DFT results

Compound; Space group; Method; Heat of formation [eV atom⁻¹]
La4P3Te; Pm-3m; GGA-PBEsol; -1.54
TaVW2; P4/mmm; GGA-PBE; -0.03